Calculated properties

BiSbO3 (space group Pna21) / PBEsol / volume: 17 Å³ per atom
Ca4PBr5 (space group C2/m) / r2SCAN / hole eff. mass (directional harmonic avg.): 0.905 m₀ / polycrystalline shear modulus in the Voigt-Reuss-Hill approximation: 14.58 GPa / Hill-averaged Young's modulus: 36.16 GPa / VRH Poisson's ratio: 0.240 / aggregate compressional wave velocity VP: 3.653 km s⁻¹